Computed values

MnGa4 (space group Im-3m), neutral C interstitial, 30-atom cell | DFT (r2SCAN) | density of states within about 0.4 eV of the Fermi level 0.229 states/eV per atom | spin polarisation near the Fermi level 4.62 % | net spin moment of the cell 0.115 μB | largest spin moment on one atom 1.816 μB
cubic PdSe$_{2}$ (001) surface (space group Pa$\bar{3}$), 12.5 Å film | DFT-PBE | density of states within about 0.2 eV of the Fermi level 0.452 states/eV per atom
monoclinic ZnV$_{2}$O$_{6}$ (space group C2), Va$_\text{Zn}^{0}$, 36-atom cell, from the pure elements | DFT-PBEsol | formation energy 6.36 eV
monoclinic Ni$_{2}$GeSi (001) surface (space group P2$_{1}$), 9.2 Å film | r2SCAN+rVV10 (remark: doubtful: it includes the strain energy of another functional's geometry) | surface energy 1.00 J/m²